First-principles data

* NiIr4ZnGa2 (space group P4/mmm): DFT-r2SCAN principal EFG component V_zz at the Ni site 0.99 ×10²¹ V/m², EFG asymmetry parameter η at the Ni site 0.00, Ni quadrupolar coupling constant C_Q (absolute value) 3.86 MHz, highest NQR transition frequency for Ni 1.93 MHz, principal EFG component V_zz at the Zn site -0.06 ×10²¹ V/m², EFG asymmetry parameter η at the Zn site 0.00
* CuCo2F6 (space group P42/mnm): r2SCAN+U principal EFG component V_zz at the Cu site 27.7 ×10²¹ V/m², EFG asymmetry parameter η at the Cu site 0.26, Cu quadrupolar coupling constant C_Q (absolute value) 147 MHz, highest NQR transition frequency for Cu 74.5 MHz, principal EFG component V_zz at the Co site -9.36 ×10²¹ V/m², EFG asymmetry parameter η at the Co site 0.29